Computed values

According to DFT (r2SCAN), a neutral Ge vacancy in a sheet of GeTe (32-atom cell) has a thickness t measured between outermost atomic centres of 1.565 Å, an average outward displacement of the defect's nearest neighbors of -0.015 Å and a maximum atomic displacement in the host lattice of 0.051 Å.